Task: estimate the DFT-r2SCAN result for TaMo2 (space group I4/mmm).
Answer: density 12.64 g/cm³, cohesion energy 6.59 eV per atom and Fermi-level density of states 0.37 per eV per atom

Q: What does DFT-r2SCAN give for ScReB2 (space group Pnma)?
A: The density is 9.17 g/cm³, the decomposition energy (negative if stable) is 15 meV per atom, the cohesion energy is 6.70 eV per atom and the Fermi-level density of states is 0.12 per eV per atom.